Compound	Symmetry	Case	Functional	Remark	Result
Ge3Sn8C	P3m1	-	MACE-MPA-0 (machine-learned potential)	-	elastic constant C44 10.04 GPa; Poisson's ratio ν_H in the Hill approximation 0.359; aggregate compressional wave velocity V_P 3.299 km s⁻¹; aggregate shear-wave velocity V_S 1.545 km s⁻¹; Debye temperature from elastic constants 168.7 K
Ni9ZnIn2	P4/mmm	-	PET-OMat-S (machine-learned potential)	-	elastic constant C44 92.69 GPa; Poisson's ratio ν_H in the Hill approximation 0.335; aggregate compressional wave velocity V_P 5.138 km s⁻¹; aggregate shear-wave velocity V_S 2.561 km s⁻¹; Debye temperature from elastic constants 369.0 K
SrMnAgP	P4/nmm	-	PET-OMat-S (machine-learned potential)	-	elastic constant C44 11.00 GPa; Poisson's ratio ν_H in the Hill approximation 0.319; aggregate compressional wave velocity V_P 3.904 km s⁻¹; aggregate shear-wave velocity V_S 2.011 km s⁻¹; Debye temperature from elastic constants 243.7 K
LaScOS2	P4/nmm	-	MACE-MPA-0 (machine-learned potential)	-	elastic constant C44 32.05 GPa; Poisson's ratio ν_H in the Hill approximation 0.285; aggregate compressional wave velocity V_P 5.596 km s⁻¹; aggregate shear-wave velocity V_S 3.070 km s⁻¹; Debye temperature from elastic constants 372.0 K
Hf2Au4Cd3	P-3m1	-	PET-MAD-S 1.6 (machine-learned potential)	-	elastic constant C44 24.72 GPa; Poisson's ratio ν_H in the Hill approximation 0.387; aggregate compressional wave velocity V_P 3.199 km s⁻¹; aggregate shear-wave velocity V_S 1.374 km s⁻¹; Debye temperature from elastic constants 173.0 K
Re3PtS4Te4	R3m	-	MACE-MPA-0 (machine-learned potential)	-	elastic constant C44 13.27 GPa; Poisson's ratio ν_H in the Hill approximation 0.308; aggregate compressional wave velocity V_P 2.903 km s⁻¹; aggregate shear-wave velocity V_S 1.528 km s⁻¹; Debye temperature from elastic constants 178.3 K
Al3MoRu2	P4/mmm	using the Ti3MoRu2 cell parameters	SevenNet-0 (machine-learned potential)	-	elastic constant C44 58.30 GPa; Poisson's ratio ν_H in the Hill approximation 0.376; aggregate compressional wave velocity V_P 5.014 km s⁻¹; aggregate shear-wave velocity V_S 2.234 km s⁻¹; Debye temperature from elastic constants 303.7 K
Hf4Fe3Zn	P4/mmm	-	r2SCAN meta-GGA	-	elastic constant C44 80.97 GPa; Poisson's ratio ν_H in the Hill approximation 0.271; aggregate compressional wave velocity V_P 4.772 km s⁻¹; aggregate shear-wave velocity V_S 2.674 km s⁻¹; Debye temperature from elastic constants 352.9 K
Mn2Fe3Al4	P-3m1	-	MACE-MPA-0 (machine-learned potential)	-	elastic constant C44 60.02 GPa; Poisson's ratio ν_H in the Hill approximation 0.276; aggregate compressional wave velocity V_P 6.176 km s⁻¹; aggregate shear-wave velocity V_S 3.435 km s⁻¹; Debye temperature from elastic constants 493.2 K
LaMgGa4	P6/mmm	-	PET-OMAD-S (machine-learned potential)	-	elastic constant C44 36.24 GPa; Poisson's ratio ν_H in the Hill approximation 0.295; aggregate compressional wave velocity V_P 4.043 km s⁻¹; aggregate shear-wave velocity V_S 2.180 km s⁻¹; Debye temperature from elastic constants 267.9 K
MgZnSeTe	R3m	-	PET-MAD-S 1.6 (machine-learned potential)	-	elastic constant C44 17.49 GPa; Poisson's ratio ν_H in the Hill approximation 0.302; aggregate compressional wave velocity V_P 3.957 km s⁻¹; aggregate shear-wave velocity V_S 2.108 km s⁻¹; Debye temperature from elastic constants 231.5 K
Pt3CuAl3	R3m	-	EAM (force field)	doubtful: it relaxed to a cell whose proportions differ from the given one's by over 8%	elastic constant C44 40.82 GPa; Poisson's ratio ν_H in the Hill approximation 0.355; aggregate compressional wave velocity V_P 4.253 km s⁻¹; aggregate shear-wave velocity V_S 2.014 km s⁻¹; Debye temperature from elastic constants 273.0 K
MgY3Ga2	P4/mmm	-	PET-MAD-S 1.6 (machine-learned potential)	-	elastic constant C44 38.45 GPa; Poisson's ratio ν_H in the Hill approximation 0.306; aggregate compressional wave velocity V_P 4.230 km s⁻¹; aggregate shear-wave velocity V_S 2.236 km s⁻¹; Debye temperature from elastic constants 257.0 K
ordered Mg0.25Hg0.5Zn0.25Se	R3m	-	PET-OMat-S (machine-learned potential)	-	elastic constant C44 15.06 GPa; Poisson's ratio ν_H in the Hill approximation 0.334; aggregate compressional wave velocity V_P 3.356 km s⁻¹; aggregate shear-wave velocity V_S 1.676 km s⁻¹; Debye temperature from elastic constants 184.5 K
BiSb	R3m	-	vdW-DF-C09	-	elastic constant C44 18.36 GPa; Poisson's ratio ν_H in the Hill approximation 0.283; aggregate compressional wave velocity V_P 2.822 km s⁻¹; aggregate shear-wave velocity V_S 1.554 km s⁻¹; Debye temperature from elastic constants 160.7 K
Fe9Co2Mn	P4/mmm	-	HSE06 hybrid DFT	-	elastic constant C44 -60.49 GPa; maximum spin magnetic moment on a single atom 3.976 Bohr magnetons
Ti2Ru8Zn3InGa2	I4/mmm	-	PET-OMat-S (machine-learned potential)	-	elastic constant C44 97.54 GPa; Poisson's ratio ν_H in the Hill approximation 0.329; aggregate compressional wave velocity V_P 5.402 km s⁻¹; aggregate shear-wave velocity V_S 2.724 km s⁻¹; Debye temperature from elastic constants 373.8 K
Hf5Mn4Cu	P4/mmm	-	MACE-MPA-0 (machine-learned potential)	-	elastic constant C44 68.29 GPa; Poisson's ratio ν_H in the Hill approximation 0.260; aggregate compressional wave velocity V_P 4.229 km s⁻¹; aggregate shear-wave velocity V_S 2.407 km s⁻¹; Debye temperature from elastic constants 315.1 K
B2Al4P3Sb3	P-4m2	-	PET-MAD-S 1.6+D3(BJ) (machine-learned potential)	-	elastic constant C44 56.31 GPa; Poisson's ratio ν_H in the Hill approximation 0.263; theoretical Vickers hardness (H_v, empirical model) 6.619 GPa; aggregate compressional wave velocity V_P 5.909 km s⁻¹; aggregate shear-wave velocity V_S 3.353 km s⁻¹; Debye temperature from elastic constants 403.2 K
TiTaMoCo	F-43m	-	HSE06 hybrid DFT	-	elastic constant C44 86.68 GPa; Poisson's ratio ν_H in the Hill approximation 0.283; aggregate compressional wave velocity V_P 5.787 km s⁻¹; aggregate shear-wave velocity V_S 3.184 km s⁻¹; Debye temperature from elastic constants 431.1 K
Hf3S5Te	P31m	-	PET-MAD-S 1.6+D3(BJ) (machine-learned potential)	-	elastic constant C44 8.71 GPa; Poisson's ratio ν_H in the Hill approximation 0.218
PdCuSn4	P4/mmm	using the PdAgSn4 cell parameters	PET-OMAD-S (machine-learned potential)	-	elastic constant C44 10.68 GPa; Poisson's ratio ν_H in the Hill approximation 0.386; aggregate compressional wave velocity V_P 3.127 km s⁻¹; aggregate shear-wave velocity V_S 1.349 km s⁻¹; Debye temperature from elastic constants 158.3 K
Nd2Ni4AlSi3	P-4m2	-	PET-OMat-S (machine-learned potential)	-	elastic constant C44 75.40 GPa; Poisson's ratio ν_H in the Hill approximation 0.310; aggregate compressional wave velocity V_P 5.441 km s⁻¹; aggregate shear-wave velocity V_S 2.854 km s⁻¹; Debye temperature from elastic constants 377.7 K
LaFe2Ga	P63/mmc	on the lattice of LaFe2Si	PET-OMat-S (machine-learned potential)	-	elastic constant C44 12.59 GPa; Poisson's ratio ν_H in the Hill approximation 0.373; aggregate compressional wave velocity V_P 4.686 km s⁻¹; aggregate shear-wave velocity V_S 2.111 km s⁻¹; Debye temperature from elastic constants 267.7 K